Relaxed structures from a DFT study of Mn on Si's site at the perfect 60° dislocation in Si (Fd-3m)

They can include metastable forms and reference structures, such as a clean host or a free molecule. Learned potentials proposed many of the starting structures, and made any amorphous part.

The defect in the dipole's cell (MnSi575, charge -1, net moment 4 μB), relaxed in r2SCAN:
576
Lattice="18.2425 -18.9558 -1.0481 21.6862 18.9558 0.6063 0 0 15.3992" pbc="T T T"
Si 23.814 -0.396 -0.194
Si 25.947 0.469 -0.211
Si 17.622 -2.762 -0.065
Si 19.822 -16.203 0.008
Si 22.106 -15.407 0.021
Si 20.048 -6.722 0.048
Si 22.257 -5.924 0.045
Si 15.474 -3.598 0.005
Si 22.084 -3.558 -0.041
Si 24.282 -2.738 -0.035
Si 15.498 -15.419 0.065
Si 15.643 -13.073 0.134
Si 22.269 -13.041 0.07
Si 24.54 -12.281 0.111
Si 17.847 -12.245 0.087
Si 17.891 -9.888 0.105
Si 24.586 -9.892 0.107
Si 20.101 -9.084 0.08
Si 13.499 -6.834 0.144
Si 26.858 -6.678 0.122
Si 15.64 -5.951 0.085
Mn 29.203 -3.254 0.052
Si 11.299 -3.18 0.14
Si 13.539 -9.152 0.173
Si 26.833 -9.09 0.167
Si 29.084 -5.78 0.229
Si 11.34 -9.883 0.341
Si 10.894 -0.932 0.329
Si 31.636 -2.569 0.417
Si 9.128 -6.143 0.481
Si 38.802 -0.424 0.511
Si 32.312 -0.301 0.452
Si 34.55 0.435 0.518
Si 6.913 -6.784 0.603
Si 9.145 -3.857 0.586
Si 34.972 2.756 0.729
Si 4.994 -2.746 0.754
Si 30.792 3.838 0.893
Si 33.023 6.767 0.878
Si 5.438 -0.411 0.967
Si 7.712 0.31 1.037
Si 1.15 0.411 0.972
Si 30.809 6.124 0.999
Si 29.053 0.892 1.138
Si 8.402 2.62 1.132
Si 28.597 9.866 1.14
Si 28.642 3.142 1.33
Si 10.843 3.291 1.341
Si 10.842 5.744 1.296
Si 26.439 6.815 1.334
Si 13.088 9.056 1.318
Si 26.398 9.134 1.306
Si 24.303 13.068 1.348
Si 17.675 5.914 1.433
Si 24.293 5.943 1.394
Si 13.096 6.633 1.36
Si 19.887 6.712 1.431
Si 19.835 9.075 1.401
Si 15.343 9.864 1.376
Si 22.047 9.88 1.376
Si 22.097 12.24 1.395
Si 15.392 12.259 1.377
Si 17.667 13.023 1.415
Si 24.462 15.42 1.417
Si 15.622 2.725 1.494
Si 22.305 2.752 1.538
Si 17.829 3.548 1.513
Si 24.453 3.593 1.472
Si 17.847 15.392 1.466
Si 20.129 16.189 1.475
Si 13.975 -0.457 1.673
Si 20.534 -0.411 1.722
Si 27.164 -0.283 1.732
Si 16.113 0.388 1.66
Si 22.709 0.409 1.725
Si 18.761 -15.399 1.947
Si 18.748 -3.568 1.878
Si 25.51 -3.504 1.92
Si 14.374 -2.808 1.925
Si 20.928 -2.76 1.864
Si 27.713 -2.598 1.925
Si 16.527 -16.236 1.97
Si 18.93 -13.039 2.002
Si 21.167 -12.239 1.996
Si 21.218 -9.871 2.005
Si 16.794 -9.098 2.036
Si 23.455 -9.083 2.02
Si 16.737 -6.745 2.011
Si 23.419 -6.702 1.982
Si 18.92 -5.929 1.965
Si 25.653 -5.892 2.007
Si 12.364 -3.909 2.045
Si 14.576 -12.262 2.067
Si 14.611 -9.925 2.095
Si 27.977 -9.925 2.109
Si 30.235 -6.661 2.127
Si 12.435 -6.191 2.121
Si 32.52 -5.874 2.246
Si 10.236 -9.164 2.304
Si 32.722 -3.483 2.289
Si 31.188 0.708 2.25
Si 10.23 -6.864 2.366
Si 35.038 -2.765 2.374
Si 35.521 -0.426 2.44
Si 8.126 -2.951 2.546
Si 37.784 0.382 2.46
Si 5.865 -5.963 2.551
Si 5.94 -3.637 2.647
Si 33.956 3.615 2.67
Si 10.847 -0.899 2.774
Si 31.751 2.934 2.759
Si 34.056 5.944 2.775
Si 2.194 -0.397 2.898
Si 4.481 0.405 2.937
Si 8.569 -0.67 2.957
Si 4.954 2.742 2.994
Si 29.716 6.826 2.974
Si 29.697 9.129 3.035
Si 7.3 3.464 3.059
Si 7.42 5.854 3.092
Si 27.551 6.042 3.239
Si 9.709 6.598 3.198
Si 11.976 9.881 3.239
Si 25.309 9.935 3.225
Si 12.149 2.625 3.321
Si 14.286 5.875 3.307
Si 16.52 6.693 3.345
Si 23.188 6.732 3.318
Si 16.481 9.073 3.311
Si 23.135 9.086 3.295
Si 18.72 9.862 3.327
Si 18.775 12.23 3.337
Si 25.345 12.261 3.259
Si 21.015 13.031 3.332
Si 25.553 2.805 3.412
Si 14.396 3.494 3.383
Si 21.173 3.561 3.444
Si 27.647 3.716 3.361
Si 21.005 5.919 3.362
Si 21.198 15.392 3.391
Si 23.44 16.22 3.372
Si 12.689 0.306 3.501
Si 18.99 2.75 3.46
Si 17.22 -0.423 3.628
Si 19.382 0.402 3.619
Si 23.921 -0.39 3.67
Si 26.084 0.497 3.67
Si 22.096 -3.555 3.81
Si 17.63 -2.767 3.793
Si 24.308 -2.741 3.824
Si 19.826 -16.196 3.861
Si 15.466 -15.432 3.901
Si 22.107 -15.394 3.871
Si 22.274 -13.028 3.919
Si 17.84 -12.252 3.935
Si 20.099 -9.086 3.928
Si 20.049 -6.72 3.895
Si 15.639 -5.957 3.941
Si 22.261 -5.923 3.892
Si 15.485 -3.602 3.851
Si 29.09 -3.32 3.906
Si 11.22 -3 3.854
Si 15.63 -13.078 3.972
Si 24.547 -12.265 3.957
Si 17.888 -9.891 3.954
Si 24.594 -9.872 3.954
Si 26.85 -9.073 4.012
Si 13.512 -6.873 4.048
Si 26.841 -6.647 3.96
Si 29.098 -5.771 4.011
Si 13.542 -9.183 4.053
Si 11.337 -9.906 4.197
Si 31.528 -2.646 4.167
Si 32.066 -0.306 4.198
Si 9.137 -6.098 4.318
Si 34.41 0.409 4.323
Si 6.923 -6.758 4.444
Si 9.136 -3.799 4.41
Si 38.818 -0.428 4.371
Si 5.019 -2.748 4.621
Si 34.924 2.734 4.561
Si 33.014 6.742 4.737
Si 1.143 0.419 4.82
Si 30.803 3.784 4.767
Si 5.539 -0.423 4.858
Si 30.8 6.082 4.862
Si 7.883 0.289 4.975
Si 8.435 2.625 4.993
Si 28.6 9.89 4.983
Si 26.426 6.855 5.128
Si 26.395 9.166 5.126
Si 10.858 3.298 5.2
Si 10.848 5.747 5.151
Si 24.295 5.947 5.238
Si 13.103 6.626 5.22
Si 13.095 9.044 5.177
Si 15.346 9.861 5.23
Si 22.047 9.882 5.227
Si 22.098 12.242 5.248
Si 15.393 12.256 5.223
Si 24.31 13.064 5.211
Si 15.61 2.725 5.342
Si 28.717 2.982 5.319
Si 24.446 3.593 5.325
Si 17.672 5.91 5.284
Si 19.885 6.709 5.284
Si 19.835 9.074 5.253
Si 17.67 13.017 5.268
Si 17.871 15.382 5.331
Si 24.478 15.418 5.283
Si 20.142 16.185 5.336
Si 22.3 2.755 5.38
Si 17.824 3.543 5.363
Si 13.841 -0.502 5.495
Si 16.007 0.377 5.495
Si 22.712 0.41 5.541
Si 20.548 -0.413 5.552
Si 18.756 -3.572 5.731
Si 20.937 -2.761 5.715
Si 27.248 -0.318 5.658
Si 16.507 -16.232 5.812
Si 18.75 -15.402 5.794
Si 21.166 -12.24 5.847
Si 23.418 -6.702 5.832
Si 18.928 -5.931 5.816
Si 12.289 -3.74 5.807
Si 25.542 -3.506 5.775
Si 14.374 -2.811 5.761
Si 27.794 -2.639 5.813
Si 18.925 -13.041 5.851
Si 14.592 -12.277 5.923
Si 21.217 -9.871 5.855
Si 16.799 -9.097 5.887
Si 23.457 -9.083 5.871
Si 16.745 -6.742 5.861
Si 12.386 -6.065 5.937
Si 25.654 -5.889 5.868
Si 14.628 -9.951 5.955
Si 27.976 -9.911 5.959
Si 30.227 -6.605 5.982
Si 10.239 -9.146 6.145
Si 32.519 -5.867 6.09
Si 32.638 -3.475 6.122
Si 10.221 -6.844 6.205
Si 34.991 -2.756 6.191
Si 35.464 -0.418 6.247
Si 31.373 0.651 6.217
Si 37.754 0.385 6.287
Si 5.883 -5.959 6.407
Si 8.189 -2.951 6.419
Si 29.093 0.88 6.399
Si 5.987 -3.629 6.511
Si 33.998 3.621 6.534
Si 31.811 2.934 6.632
Si 34.072 5.947 6.63
Si 2.177 -0.393 6.731
Si 4.445 0.418 6.748
Si 4.955 2.749 6.836
Si 29.707 6.847 6.814
Si 8.772 -0.727 6.915
Si 7.302 3.482 6.9
Si 7.421 5.869 6.938
Si 29.7 9.147 6.876
Si 9.71 6.609 7.046
Si 27.574 3.89 7.129
Si 27.502 6.173 7.056
Si 23.141 9.09 7.143
Si 11.965 9.911 7.071
Si 25.327 9.91 7.085
Si 25.364 12.247 7.115
Si 12.152 2.593 7.181
Si 25.56 2.794 7.247
Si 14.394 3.481 7.24
Si 14.284 5.864 7.164
Si 21.013 5.917 7.211
Si 16.517 6.689 7.198
Si 23.196 6.738 7.165
Si 16.479 9.069 7.163
Si 18.718 9.858 7.179
Si 18.771 12.226 7.191
Si 21.011 13.027 7.184
Si 21.198 15.387 7.248
Si 23.431 16.225 7.219
Si 18.993 2.749 7.308
Si 21.177 3.556 7.295
Si 17.217 -0.419 7.441
Si 12.752 0.279 7.424
Si 19.391 0.402 7.446
Si 23.821 -0.401 7.507
Si 25.963 0.44 7.493
Si 17.617 -2.762 7.632
Si 19.824 -16.2 7.708
Si 22.11 -15.401 7.721
Si 20.049 -6.722 7.747
Si 22.261 -5.924 7.745
Si 15.47 -3.599 7.703
Si 22.107 -3.558 7.657
Si 24.318 -2.738 7.672
Si 15.48 -15.433 7.765
Si 15.635 -13.082 7.833
Si 22.275 -13.032 7.77
Si 17.841 -12.25 7.787
Si 24.549 -12.267 7.81
Si 17.89 -9.891 7.805
Si 24.596 -9.872 7.807
Si 20.101 -9.085 7.78
Si 13.498 -6.835 7.843
Si 26.843 -6.641 7.821
Si 15.639 -5.951 7.784
Si 29.093 -3.298 7.834
Si 11.299 -3.18 7.84
Si 13.538 -9.152 7.873
Si 26.852 -9.069 7.867
Si 29.098 -5.753 7.89
Si 11.339 -9.883 8.041
Si 10.894 -0.932 8.029
Si 31.541 -2.635 8.056
Si 32.227 -0.323 8.144
Si 9.128 -6.143 8.181
Si 38.798 -0.424 8.212
Si 34.504 0.396 8.216
Si 6.914 -6.784 8.303
Si 9.145 -3.857 8.286
Si 34.947 2.732 8.428
Si 5 -2.746 8.455
Si 30.794 3.839 8.594
Si 33.023 6.767 8.578
Si 5.442 -0.41 8.667
Si 7.715 0.311 8.737
Si 1.149 0.413 8.673
Si 30.808 6.125 8.699
Si 29.044 0.913 8.847
Si 8.403 2.621 8.832
Si 28.597 9.866 8.839
Si 28.637 3.162 9.035
Si 10.844 3.293 9.041
Si 10.842 5.747 8.996
Si 26.438 6.817 9.034
Si 13.084 9.068 9.019
Si 26.398 9.135 9.006
Si 24.305 13.067 9.049
Si 17.676 5.914 9.133
Si 24.292 5.945 9.087
Si 13.095 6.639 9.061
Si 19.888 6.71 9.13
Si 19.837 9.073 9.102
Si 15.342 9.867 9.077
Si 22.048 9.879 9.076
Si 22.098 12.238 9.096
Si 15.385 12.263 9.077
Si 17.662 13.023 9.116
Si 24.47 15.418 9.119
Si 15.623 2.721 9.194
Si 22.305 2.751 9.234
Si 17.829 3.548 9.212
Si 24.452 3.596 9.158
Si 17.829 15.393 9.168
Si 20.12 16.189 9.177
Si 13.975 -0.458 9.372
Si 20.531 -0.411 9.416
Si 16.113 0.386 9.359
Si 22.707 0.408 9.421
Si 27.176 -0.288 9.451
Si 18.757 -15.399 9.645
Si 18.744 -3.57 9.569
Si 25.538 -3.493 9.639
Si 14.373 -2.809 9.623
Si 20.924 -2.76 9.552
Si 16.521 -16.237 9.669
Si 18.929 -13.038 9.701
Si 21.168 -12.237 9.695
Si 21.22 -9.869 9.705
Si 16.793 -9.099 9.735
Si 23.458 -9.078 9.722
Si 16.736 -6.746 9.71
Si 23.421 -6.697 9.684
Si 18.92 -5.93 9.664
Si 25.656 -5.879 9.725
Si 12.362 -3.909 9.745
Si 27.783 -2.602 9.715
Si 14.574 -12.264 9.766
Si 14.61 -9.927 9.794
Si 27.974 -9.915 9.814
Si 12.434 -6.191 9.821
Si 30.221 -6.603 9.856
Si 10.236 -9.164 10.004
Si 32.516 -5.874 9.955
Si 32.628 -3.487 10.005
Si 31.168 0.707 9.971
Si 10.229 -6.864 10.065
Si 34.986 -2.761 10.056
Si 35.501 -0.43 10.139
Si 8.129 -2.951 10.246
Si 37.772 0.381 10.155
Si 5.866 -5.964 10.251
Si 5.944 -3.638 10.348
Si 33.954 3.611 10.37
Si 10.848 -0.899 10.474
Si 31.749 2.933 10.462
Si 34.054 5.942 10.474
Si 2.197 -0.397 10.596
Si 4.484 0.406 10.635
Si 8.571 -0.67 10.657
Si 4.956 2.744 10.693
Si 29.716 6.827 10.675
Si 29.697 9.13 10.735
Si 7.302 3.467 10.758
Si 7.422 5.859 10.792
Si 27.551 6.045 10.94
Si 9.71 6.604 10.898
Si 11.962 9.912 10.928
Si 25.31 9.934 10.926
Si 12.151 2.625 11.021
Si 14.287 5.875 11.004
Si 16.52 6.695 11.045
Si 23.189 6.731 11.015
Si 16.48 9.077 11.012
Si 23.136 9.084 10.994
Si 18.72 9.862 11.026
Si 18.771 12.23 11.037
Si 25.347 12.26 10.959
Si 21.014 13.03 11.031
Si 25.544 2.821 11.099
Si 14.398 3.493 11.081
Si 21.173 3.56 11.141
Si 27.645 3.72 11.07
Si 21.006 5.918 11.061
Si 21.2 15.39 11.086
Si 23.442 16.22 11.068
Si 12.691 0.306 11.2
Si 18.991 2.749 11.157
Si 17.219 -0.425 11.326
Si 19.381 0.402 11.316
Si 23.911 -0.384 11.368
Si 26.065 0.525 11.359
Si 15.485 -3.603 11.548
Si 22.079 -3.554 11.495
Si 17.63 -2.768 11.489
Si 24.281 -2.738 11.513
Si 19.826 -16.196 11.557
Si 15.465 -15.433 11.601
Si 22.107 -15.393 11.569
Si 22.273 -13.028 11.618
Si 17.839 -12.253 11.634
Si 20.099 -9.086 11.628
Si 20.049 -6.721 11.594
Si 15.639 -5.958 11.639
Si 22.26 -5.921 11.595
Si 11.222 -3 11.555
Si 15.629 -13.079 11.671
Si 24.546 -12.264 11.658
Si 17.887 -9.892 11.653
Si 24.594 -9.871 11.657
Si 26.849 -9.07 11.72
Si 13.512 -6.874 11.748
Si 26.838 -6.643 11.678
Si 13.542 -9.184 11.752
Si 29.088 -5.753 11.768
Si 29.054 -3.296 11.753
Si 11.336 -9.907 11.896
Si 31.505 -2.642 11.931
Si 32.061 -0.306 11.917
Si 9.137 -6.097 12.018
Si 34.407 0.407 12.03
Si 6.924 -6.757 12.144
Si 9.138 -3.799 12.111
Si 38.816 -0.429 12.063
Si 5.019 -2.748 12.32
Si 34.922 2.733 12.262
Si 33.013 6.741 12.436
Si 1.141 0.419 12.514
Si 30.8 3.781 12.471
Si 5.54 -0.423 12.557
Si 30.799 6.079 12.561
Si 7.883 0.289 12.674
Si 8.435 2.625 12.692
Si 28.6 9.89 12.684
Si 10.848 5.748 12.85
Si 26.426 6.855 12.831
Si 26.395 9.166 12.827
Si 10.858 3.298 12.898
Si 24.293 5.95 12.937
Si 13.101 6.633 12.908
Si 13.09 9.056 12.867
Si 15.342 9.867 12.929
Si 22.048 9.88 12.926
Si 22.099 12.24 12.947
Si 15.384 12.264 12.94
Si 24.31 13.064 12.909
Si 15.612 2.724 13.04
Si 28.717 2.966 13.02
Si 24.441 3.598 13.021
Si 17.672 5.91 12.983
Si 19.886 6.709 12.982
Si 19.835 9.074 12.952
Si 17.665 13.019 12.966
Si 17.854 15.384 13.011
Si 24.478 15.418 12.98
Si 20.132 16.186 13.019
Si 22.297 2.758 13.079
Si 17.826 3.542 13.062
Si 13.843 -0.503 13.195
Si 16.009 0.376 13.194
Si 22.705 0.415 13.24
Si 20.544 -0.412 13.25
Si 27.2 -0.282 13.333
Si 18.752 -3.572 13.427
Si 20.93 -2.76 13.408
Si 16.511 -16.232 13.509
Si 18.753 -15.402 13.492
Si 18.925 -13.042 13.55
Si 21.165 -12.242 13.546
Si 23.419 -6.704 13.535
Si 18.928 -5.93 13.515
Si 12.292 -3.74 13.508
Si 25.479 -3.501 13.457
Si 14.377 -2.812 13.461
Si 14.592 -12.277 13.622
Si 21.216 -9.873 13.554
Si 16.799 -9.096 13.586
Si 23.453 -9.086 13.573
Si 16.745 -6.742 13.56
Si 12.387 -6.065 13.637
Si 25.651 -5.887 13.584
Si 27.646 -2.569 13.589
Si 14.628 -9.951 13.654
Si 27.977 -9.917 13.664
Si 30.219 -6.623 13.724
Si 10.239 -9.147 13.844
Si 32.509 -5.853 13.808
Si 10.221 -6.844 13.905
Si 32.671 -3.456 13.867
Si 35.011 -2.757 13.884
Si 35.48 -0.416 13.949
Si 31.378 0.643 13.939
Si 37.762 0.385 13.982
Si 5.883 -5.958 14.107
Si 8.188 -2.951 14.119
Si 29.088 0.853 14.093
Si 5.985 -3.628 14.211
Si 33.998 3.621 14.236
Si 31.811 2.93 14.333
Si 34.072 5.947 14.329
Si 2.174 -0.393 14.427
Si 4.442 0.417 14.445
Si 4.954 2.748 14.534
Si 29.707 6.847 14.514
Si 8.771 -0.727 14.614
Si 7.301 3.48 14.598
Si 7.419 5.865 14.637
Si 29.701 9.147 14.575
Si 9.709 6.606 14.745
Si 27.576 3.883 14.829
Si 27.504 6.167 14.756
Si 23.141 9.088 14.845
Si 11.97 9.904 14.768
Si 25.327 9.911 14.785
Si 25.363 12.248 14.814
Si 12.152 2.593 14.879
Si 25.55 2.81 14.949
Si 14.394 3.483 14.935
Si 14.283 5.867 14.857
Si 21.013 5.918 14.912
Si 16.517 6.689 14.895
Si 23.197 6.736 14.867
Si 16.478 9.069 14.861
Si 18.717 9.859 14.876
Si 18.771 12.227 14.887
Si 21.011 13.027 14.88
Si 21.19 15.388 14.936
Si 23.425 16.224 14.912
Si 18.994 2.749 15.008
Si 21.177 3.558 14.996
Si 17.218 -0.419 15.142
Si 12.753 0.279 15.123
Si 19.393 0.401 15.148
